Computed values

Si in Fd-3m, Ir on Si's site at the perfect 60° dislocation, Burgers vector 1/2⟨110⟩, line along ⟨110⟩, glide plane (111), core structure: glide set, with a 5/7 ring and its core atoms paired along the line, one defect per 15.4 Å of line / r2SCAN / shortest interatomic distance to Ir at the core in charge state -1 2.29 Å / Löwdin charge on Ir at the dislocation core in charge state -1 0.17 e / distance from the dislocation core center to the most stable site, q = -1 3.6 Å / percentage excess in Voronoi volume, in the pristine core, at its preferred site in charge state -1 -5.9 %
added Ir atom in a-Si<sub>4</sub>O<sub>5</sub>N<sub>2</sub>, q = +3, ensemble mean over amorphous models, lowest-energy site in each / r2SCAN (remark: this method missed its lab check; a learned potential made the glass) / shortest interatomic distance from Ir 1.86 Å
added Ir atom in a-MgSiO<sub>3</sub>, q = 0, ensemble mean over amorphous models, lowest-energy site in each / r2SCAN (remark: this method missed its lab check; a learned potential made the glass) / shortest interatomic distance from Ir 1.94 Å